Calculated properties

We ran HSE06 on a neutral Al vacancy (site 3 of 3) in La2Ag3GaAl4 [P-4m2] (30-atom cell, from the pure elements) (remark: doubtful: it includes the strain energy of another functional's geometry) and found that its formation energy is 1.6 eV.

We ran HSE06 on neutral In on the As site in In<sub>2</sub>Ga<sub>2</sub>AsSb<sub>3</sub> [Amm2] (32-atom supercell, referenced to the pure elements) (remark: doubtful: it includes the strain energy of another functional's geometry) and found that its formation energy is 1.7 eV.

When a neutral P vacancy (site 5 of 5) in Ga8P5As3 [P1] (32-atom cell, from the pure elements) is calculated with LDA (remark: doubtful: it includes the strain energy of another functional's geometry), the formation energy is 3.5 eV.

We ran r²SCAN on a neutral Ta vacancy in TiTaGe [I4/mmm] (30-atom cell, from the pure elements) and found that its formation energy is 1.4 eV.

We ran PBEsol on a neutral In vacancy (next to 4 As) in In<sub>4</sub>Ga<sub>2</sub>PAs<sub>5</sub> [C2] (36-atom supercell, referenced to the pure elements) and found that its formation energy is 3.0 eV.

We ran r2SCAN+rVV10 on a neutral Te vacancy in CrPd5Te [P4/mmm] (28-atom cell, from the pure elements) (remark: not the ground state; doubtful: it includes the strain energy of another functional's geometry) and found that its formation energy is 3.1 eV.

When a neutral Li interstitial in Li2VF6 [P42/mnm] (36-atom cell, from the pure elements) is calculated with r²SCAN, the formation energy is -3.1 eV.

When a neutral Ca vacancy in Ca<sub>6</sub>InO<sub>8</sub> [Fm-3m] (30-atom supercell, referenced to the pure elements) is calculated with SevenNet-0 (machine-learned potential), the formation energy is 8.6 eV.

When a neutral Hf vacancy in HfZrAs<sub>2</sub>S<sub>2</sub> [C2] (30-atom supercell, referenced to the pure elements) is calculated with optB88-vdW (remark: doubtful: it includes the strain energy of another functional's geometry), the formation energy is 5.7 eV.

When a neutral W vacancy in Ta<sub>2</sub>WSi<sub>2</sub> [P4/mbm] (30-atom supercell, referenced to the pure elements) is calculated with PBEsol, the formation energy is 1.8 eV.

We ran r2SCAN+SOC on neutral Sn on the Ag site (12-fold site) in Ag<sub>5</sub>InSn [P4/mmm] (28-atom supercell, referenced to the pure elements) (remark: doubtful: it includes the strain energy of another functional's geometry) and found that its formation energy is 0.6 eV.

We ran PBEsol on neutral Cd on the Mg site in MgCd<sub>2</sub>ZnO<sub>4</sub> [P2/m] (32-atom supercell, referenced to the pure elements) and found that its formation energy is 3.5 eV.

When a neutral Al interstitial in YAlSn2 [P4/mmm] (32-atom cell, from the pure elements) is calculated with r2SCAN+D3(BJ)-ATM (remark: doubtful), the formation energy is 1.4 eV.

When neutral As on the Te site (site 2 of 2) in Sc<sub>6</sub>GeAs<sub>2</sub>Te<sub>3</sub> [P-1] (36-atom supercell, referenced to the pure elements) is calculated with SCAN+rVV10 (remark: doubtful: it includes the strain energy of another functional's geometry), the formation energy is -0.1 eV.

When a neutral S vacancy (next to 1 Mg and 3 Zn) in MgCdZn<sub>6</sub>S<sub>8</sub> [P-42m] (32-atom supercell, referenced to the pure elements) is calculated with PBEsol, the formation energy is 3.7 eV.

We ran BEEF-vdW on a neutral Ni-on-As antisite in YNi4As2 [P42/mnm] (28-atom cell, from the pure elements) (remark: doubtful: it includes the strain energy of another functional's geometry) and found that its formation energy is 1.7 eV.

When a neutral Te vacancy (4-fold site) in sylvanite AuAgTe<sub>4</sub> (24-atom supercell, referenced to the pure elements) is calculated with PBEsol, the formation energy is 1.2 eV.

We ran r²SCAN on neutral Ge on the Rh site in BaCaRh<sub>2</sub>Ge<sub>2</sub> [P4mm] (24-atom supercell, referenced to the pure elements) and found that its formation energy is 2.3 eV.

We ran r²SCAN on a neutral Ti vacancy in TiTaNb2C3 [R3m] (28-atom cell, from the pure elements) and found that its formation energy is 6.6 eV.

When a neutral Sn vacancy (site 2 of 3) in Sn<sub>3</sub>GeO<sub>5</sub> [P2<sub>1</sub>] (36-atom supercell, referenced to the pure elements) is calculated with r²SCAN, the formation energy is 2.0 eV.

We ran PBEsol on a neutral Co vacancy (next to 9 Co and 3 Zn) in Co<sub>3</sub>Zn [P-6m2] (supercell size: 36 atoms, chemical potential limit: Zn-rich) and found that its formation energy is 1.9 eV.

When neutral Ti on the Al site in Ti<sub>2</sub>AlO [P6<sub>3</sub>/mmc] (32-atom supercell, referenced to the pure elements) is calculated with SevenNet-0 (machine-learned potential), the formation energy is 0.1 eV.

When a neutral Si vacancy (site 2 of 6) in SnSi6C [P3m1] (32-atom cell, from the pure elements) is calculated with PET-MAD-S 1.6 (machine-learned potential), the formation energy is 3.3 eV.

When a neutral Ti-on-Ca antisite in CaTiIr2Ge [I-4m2] (25-atom cell, from the pure elements) is calculated with MS0 (remark: doubtful: it includes the strain energy of another functional's geometry), the formation energy is 0.9 eV.

When a neutral As vacancy in AgGeAsO<sub>5</sub> [C2/c] (32-atom supercell, referenced to the pure elements) is calculated with HSE06 (remark: doubtful: it includes the strain energy of another functional's geometry), the formation energy is 9.5 eV.

We ran PBEsol on a neutral Co vacancy (site 2 of 3) in Co<sub>3</sub>Ni<sub>4</sub>Al<sub>7</sub> [Pm] (28-atom supercell, referenced to the pure elements) and found that its formation energy is 1.1 eV.

We ran r²SCAN on a neutral B vacancy in Co4B6O13 [I-43m] (46-atom cell, from the pure elements) (remark: not the ground state) and found that its formation energy is 8.5 eV.

We ran PBEsol on neutral nickel on the tin site in orthorhombic FeNiSnO4 [Imma, #74] (28-atom supercell, referenced to the pure elements) (remark: doubtful: the run may have ended in a false, metastable or unconverged electronic or spin state) and found that its formation energy is 0.7 eV.

When a neutral B interstitial in Mg3BN3 [P4/mmm] (56-atom cell, from the pure elements) is calculated with r2SCAN+rVV10, the formation energy is 2.0 eV.

When a neutral Zr vacancy (next to 1 B and 5 N) in Zr<sub>5</sub>BN<sub>4</sub> [I4/m] (30-atom supercell, referenced to the pure elements) is calculated with OFR2 (remark: doubtful: it includes the strain energy of another functional's geometry), the formation energy is 4.4 eV.

We ran r²SCAN on a neutral Ca vacancy (site 1 of 4) in Ca<sub>4</sub>AuAgN<sub>2</sub> [Pm] (32-atom supercell, referenced to the pure elements) (remark: doubtful) and found that its formation energy is 4.2 eV.

When a neutral vacant molybdenum site (next to 2 S and 4 Se) in orthorhombic Mo3ReS6Se2 [Pmm2, #25] (24-atom supercell, referenced to the pure elements) is calculated with r2SCAN+D3(BJ), the formation energy is 5.8 eV.